DFT results

PBE predicts that ZnFe2S4 in Fd-3m has an energy of formation of -0.42 eV per atom.
PBE0@PBE predicts that an isolated sheet of ordered PbS₀.₅Se₀.₅ (+0.75% biaxial strain in its plane) has a computed band gap of 2.36 eV.